DFT results

[DD-PBE0 on HSE06 geometries] 3C-silicon carbide, point defect Mo_{Si}, 3C polytype, charge +1, spin 1/2, about D2d symmetry, nucleus: C with 3 Si at 1.89 to 1.91 Å and 1 Mo at 1.98 Å, 1.98 Å from the atom with the most spin, mean of 4 alike: isotropic ¹³C hyperfine coupling constant = -13.5 MHz, ¹³C anisotropic hyperfine parameter b (A∥ = a + 2b) = 1.82 MHz, net spin within the atom's Voronoi cell = 0.017 electrons